Simulation summary

compound & system & theory & Ti Hirshfeld charge [e] & least positive Hirshfeld charge on one tert-butoxo ligand [e] & most positive Hirshfeld charge on one tert-butoxo ligand [e] \\
\hline
gaseous Ti(OtBu)4 & name: tetrakis(tert-butoxo)titanium & ωB97X-D3(BJ) & 0.59 & -0.16 & -0.14 \\